Calculated properties

When a C atom (in C6H16NSi; bonded to 3 H and C; one of 2 alike) of the adsorbed product of the step O-H* + SiMe3(NEt2) → O-SiMe2(NEt2)* + CH4 on a-SiO2 functionalized with OH at 4.1 groups/nm² (θ = 0.69 nm⁻²) is calculated with r2SCAN+rVV10 (remark: one small patch, and a learned potential made the glass; the surface is metastable, as it has a lower form; the product may have lower forms), the bonded C–H distance is 1.09 Å, the r(C-C) is 1.52 Å and the perpendicular height above the outermost heavy atom of the adsorbate-free substrate is -0.5 Å.
When an O atom (of a hydroxyl; neighbours In at 2.22 Å (which has 6 O), In at 2.25 Å (6 O), Zn at 2.32 Å (5 O); H at 0.976 Å; 0.98 Å from the defect) at interstitial H (charge +1; as a hydroxyl; nearest metals Zn at 2.3 Å, In at 2.7 Å, In at 2.7 Å, In at 2.8 Å and Zn at 3.0 Å) in a-InGaZnO4 cooled at a rate of 3 × 10¹² K/s is calculated with HSE06 on r2SCAN geometries (remark: such values missed their lab check; a learned potential made the glass), the nuclear quadrupole coupling constant C_Q of ¹⁷O is -5.54 MHz and the electric-field-gradient (EFG) asymmetry η is 0.27.
When gaseous Co(CO)(NO)⁺ (doublet, cation of: carbonyl(nitrosyl)cobalt) is calculated with B2GP-PLYP-D3(BJ)//ωB97X-D3(BJ), the relative electronic energy of the quartet state (doublet = 0) is 0.09 eV.
When aqueous-phase rupture of the Si–O linkage in Si(OH)2F-OSiH3, a cluster mimicking SiO2, by a pair of HF molecules (associative reaction path, 1 M etchant as a preformed complex, 3 added explicit waters) is calculated with ωB97M-V/C-PCM//B3LYP-D4 (remark: this method missed its lab check), the G_rel of the product complex (25 °C, reference: infinitely separated reactants) is 12.5 kJ mol⁻¹.
When a Hf atom (bonded to 7 O at 2.02 to 2.32 Å; 3.1 Å from the defect's centre; 3.1 Å into the amorphous HfO2 from the electrode's outer plane) at Al on N's site (0.7 Å outside the electrode's outer plane) in a stack of TiN(001)/a-HfO2/TiN(001) stack with 5.2 extra O atoms per nm² is calculated with PBEsol ΔSCF on r2SCAN geometries (remark: atoms' shifts narrowly missed their lab check; one small model of the interface; the stack has a lower, rebuilt form; includes a wider rearrangement of the stack; atoms move off their sites; the shift's zero is unsure by a few tenths of an eV; the frozen core made Hf's shifts 21% too large in test molecules), the Hf 4f core-level shift relative to the mean binding energy 3 to 5.5 Å from the metal in defect-free amorphous HfO2 is 0.15 eV, the initial-state contribution to the Hf 4f core-level shift relative to the average line 3 to 5.5 Å from the metal in defect-free amorphous HfO2 is 0.32 eV and the final-state (screening) contribution to the Hf 4f binding-energy shift with respect to the mean peak position 3–5.5 Å from the metal in amorphous HfO2 without the defect is -0.17 eV.
We ran optB88-vdW//rev-vdW-DF2 on Ti(N(CH3)2)2(HCl)(NH) adsorbed on N/Ti-terminated TiN(100) (remark: the same calculation in rev-vdW-DF2 missed its lab check) and found that its formation energy E_f with respect to solid titanium and gaseous CH4, NH3, HCl and H2 is -0.45 eV.
When parallel two-layer InSe with the top layer sliding from BccB to CaaC over an AbbA bottom layer (biaxial strain of -2%, stacking sequence read from the bottom up, capital letters denote anions) is calculated with optB86b-vdW (remark: not checked against measurements; sensitive to the choice of valence shells), the shear domain wall energy (Frenkel-Kontorova model) is 0.616 eV/nm, the Frenkel-Kontorova tensile soliton energy is 1.050 eV/nm and the tensile domain wall width (Frenkel-Kontorova model) is 6.09 nm.
When an H atom (neighbours Ga at 1.56 Å (which has 3 O); nearest O at 2.53 and 2.62 Å) at interstitial H (charge -1; as H on metal; nearest metals Ga at 1.6 Å, Zn at 2.4 Å, Ga at 3.0 Å, Ga at 3.2 Å and Zn at 3.3 Å) in amorphous GaZnO_x (Ga/Zn = 1/1) is calculated with HSE06 on r2SCAN geometries (remark: such values missed their lab check, which had only other elements; a learned potential made the glass; usually not the lowest form at this charge), the ²H quadrupole coupling constant C_Q is 0.071 MHz and the electric-field-gradient (EFG) asymmetry η is 0.08.